Simulation summary

r²SCAN run on tetragonal Er3Ga2 (I4/mcm, tetragonal) finished: average Bader volume of Er = 18.9 Å^3, average Bader volume of Ga = 31.6 Å^3